PET-OMat-S+D3(BJ) (machine-learned potential) run on Ga₆InAs₄Sb₃ in P1, neutral point defect Sb_{As} (site 1 of 4), 28-atom cell, chemical potentials of the pure elements finished: formation enthalpy = 0.39 eV
PBEsol run on Tl3In2I5 in C2/m, neutral In-on-Tl antisite (site 2 of 2), 30-atom cell, from the pure elements finished: formation enthalpy = 0.40 eV
PBEsol run on AlGa₆AsSb₆ in R3m, neutral point defect v_{Ga} (site 6 of 6), 42-atom cell, chemical potentials of the pure elements finished: formation enthalpy = 2.19 eV
WC run on TiHfSc₁₄ in Amm2, neutral point defect Tiᵢ, 32-atom cell, chemical potentials of the pure elements (remark: doubtful: it includes the strain energy of another functional's geometry) finished: formation enthalpy = 0.78 eV
PET-OMat-S (machine-learned potential) run on AlGaIn₆N₈ in Pm, neutral point defect v_{N} (site 6 of 8), 32-atom cell, chemical potentials of the pure elements finished: formation enthalpy = 0.99 eV
PET-OMAD-S (machine-learned potential) run on Y₄La in R3̄m, neutral point defect v_{La}, 35-atom cell, Y-rich growth conditions finished: formation enthalpy = 0.91 eV
r²SCAN+SOC run on Y3Al2 in P4/mbm, neutral Y vacancy (4-fold site), 30-atom cell, Al-rich finished: formation enthalpy = 1.63 eV
r²SCAN+D3(BJ) run on Pt3TeSSe4 in P3m1, neutral S vacancy, 36-atom cell, from the pure elements finished: formation enthalpy = 1.58 eV